Compound & Space group & Method & Remark & Largest on-site spin moment [Bohr magnetons] \\
\hline
VCr2GaO6 & R3 & HSE06 & not the ground state & 2.923 \\